crystal & symmetry & method & spectral width of the hyperbolic regime [eV] & mean ε2 over 800–2500 nm (interband only, no Drude term) \\
\hline
Ag1 V3 & Cmmm & r²SCAN & 0.00 & 54 \\
Hf2 Rh1 Sc1 & Immm & r²SCAN & 0.00 & 37 \\